cubic boron nitride by r2SCAN => ε_elec from r2SCAN 4.45 [experiment: electronic permittivity 4.46 (zincblende, 300 K)]
ordered In0.75Al0.25Sb (P-43m) by HSE06 => volume per atom 33.5 Å3/atom
Hf3PSe3 (I4132) by Meep, on r²SCAN+rVV10 with the gap of HSE06 => wire-grid extinction ratio (ER) at λ = 193 nm 28.7 dB, 193 nm transmittance as a wire-grid polarizer 28 %
TaO(PO4) (tantalum oxide phosphate) (Pnma) by r2SCAN => computed Kane energy at the minimum direct band gap 0.00 eV
TaIr8 (I4/mmm) by r2SCAN => ΔEf -0.28 eV atom⁻¹
Ba3Ga2Ge2 (Immm) by r2SCAN => minimum over directions of the r2SCAN phonon-limited resistivity ρ at 300 K 52.61 μΩ·cm, maximum-to-minimum directional resistivity ratio from the r²SCAN functional 14.73, phonon contribution to the resistivity at 77 K (Ziman formula, r2SCAN meta-GGA) 21.25 μΩ·cm, r2SCAN relative temperature coefficient of the electron-phonon resistivity, d(ln ρ)/dT, at 300 K 0.345 % per K, Drude momentum relaxation time at T = 300 K calculated with r²SCAN 10.3 fs, Drude plasma frequency calculated with r2SCAN 2.16 eV
CaGd2Te4 (C2/m), temperature: 300 by r²SCAN+rVV10 => four-phonon scattering rate of heat-carrying phonons normalized to their total rate at 300 K (Boltzmann equation, r2SCAN functional) 7.2 %, phonon MFP at 50% of cumulative κL at 300 K from the Boltzmann transport equation with r2SCAN 34.8 nm
NdAgO2 (R-3m) by r2SCAN (remark: 4f moments left out) => magnetization M 0.00 μB/atom